Calculated properties

## Nb2CuAl3 (space group P63/mmc), (10-10) surface, 8.8 Å film
r2SCAN results
mean distance to the nearest neighbour: 2.594 Å
distance between the film's outermost nuclei: 7.767 Å
shortest distance between two atoms: 2.433 Å

## manganese cadmium aluminum oxide MnCdAl4O8 (space group F-43m)
r2SCAN results
volume: 10.2 Å³ per atom

## cesium indium chloride Cs2InCl5 (space group P4/mmm), bromine at the chlorine position (BrCl) (6-fold site), 1 of 20 replaced
r2SCAN+D3(BJ) results
calculated widest gap near the Fermi level: 3.404 eV
calculated gap between filled and empty levels: 3.404 eV

## BaH2SiP4O14 (space group P-1)
PBE0 results
calculated widest gap near the Fermi level: 8.630 eV
calculated gap between filled and empty levels: 8.630 eV

## Co3Ni2Ag (space group P-6m2)
PET-OMat-S (machine-learned potential) results
elastic constant C44: 47.71 GPa
Poisson's ratio (Hill average): 0.325
longitudinal speed of sound in a polycrystal: 5.255 km/s
transverse speed of sound in a polycrystal: 2.677 km/s
elastic Debye temperature: 389.6 K

## magnesium titanium carbide MgTi2C (space group R-3m), (11-20) face, 9.2 Å thick
r2SCAN results
density of states within about 0.2 eV of the Fermi level: 0.815 states/eV per atom

## KEuSiS4 (space group P21/m), neutral S vacancy (site 1 of 3), 28-atom cell
optPBE-vdW results
density of states within about 0.4 eV of the Fermi level: 1.141 states/eV per atom
spin polarisation near the Fermi level: 96.07 %
net spin moment of the cell: 26 μB
largest spin moment on one atom: 6.409 μB

## NbRuAl2 intermetallic (space group P4/mmm)
r2SCAN results
lattice constant a: 2.973 Å
lattice constant c: 6.782 Å